Computed values

Within r2SCAN+SOC, a neutral palladium-on-arsenic antisite (4-fold site) in Sr2Pd4PAs3 (space group P-4m2, #115) (40-atom simulation cell) is found to have an average DOS within approximately ±0.4 eV of the Fermi level of 0.508 states/eV per atom.
A neutral titanium vacancy (14-fold site) in Ti5Ge2Si (space group Fmmm, #69) (32-atom simulation cell) was studied in HSE03, where its average DOS within approximately ±0.4 eV of the Fermi level equals 0.795 states/eV per atom.
Within MS-PBEl, a neutral magnesium vacancy (13-fold site) in intermetallic Mg2Ga (space group P31m, #157) (54-atom simulation cell) is found to have an average DOS within approximately ±0.4 eV of the Fermi level of 0.353 states/eV per atom.
Within HISS, a neutral aluminum vacancy (11-fold site) in intermetallic Ag2Cu3Al8 (space group Cmmm, #65) (26-atom simulation cell) is found to have an average DOS within approximately ±0.4 eV of the Fermi level of 0.218 states/eV per atom.
Within SOGGA, La3GeSe2 (space group Immm) is found to have an average DOS within approximately ±0.4 eV of the Fermi level of 0.384 states/eV per atom.
A neutral silicon vacancy in CeRuSiH (space group P4/nmm, #129) (32-atom simulation cell) was studied in r2SCAN meta-GGA, where its average DOS within approximately ±0.4 eV of the Fermi level equals 0.977 states/eV per atom, its spin polarisation near the Fermi level equals 51.40 %, its total spin moment per cell equals 5.962 μ_B and its maximum spin magnetic moment on a single atom equals 0.766 μ_B.
Within BEEF-vdW, a scandium substitutional on yttrium (next to 7 Pd) in intermetallic Y4Pd3Cu (space group Pmm2, #25) (site fraction 1/16) is found to have an average DOS within approximately ±0.4 eV of the Fermi level of 0.713 states/eV per atom.
Within DFT (PBEsol), a neutral lanthanum-on-platinum antisite (site 4 of 4) in intermetallic CaLa3Pt8 (space group R3m, #160) (48-atom simulation cell) is found to have an average DOS within approximately ±0.4 eV of the Fermi level of 0.512 states/eV per atom.
Within SOGGA, a neutral yttrium vacancy (next to 4 Zn) in intermetallic Y4AgZn (space group P4/mmm, #123) (24-atom simulation cell) is found to have an average DOS within approximately ±0.4 eV of the Fermi level of 1.173 states/eV per atom.
intermetallic NaIn3 (space group Pm-3m, #221) was studied in BEEF-vdW (remark: doubtful), where its average DOS within approximately ±0.4 eV of the Fermi level equals 0.404 states/eV per atom.
Within OFR2, a nickel substitutional on aluminum (site 2 of 7) in intermetallic Hf5Al11 (space group P4mm, #99) (site fraction 1/22) is found to have an average DOS within approximately ±0.4 eV of the Fermi level of 0.388 states/eV per atom.
A copper substitutional on cobalt in intermetallic Co2Al3 (space group I4/mmm, #139) (site fraction 1/10) was studied in HISS, where its average DOS within approximately ±0.4 eV of the Fermi level equals 0.154 states/eV per atom, its spin polarisation near the Fermi level equals 26.54 %, its total spin moment per cell equals 7.449 μ_B and its maximum spin magnetic moment on a single atom equals 1.355 μ_B.